HSE06 hybrid DFT gives Sc$_3$Bi$_2$Se (No. 71) (in the Sc$_3$Sb$_2$Se lattice) a calculated bandgap of 0.00 eV.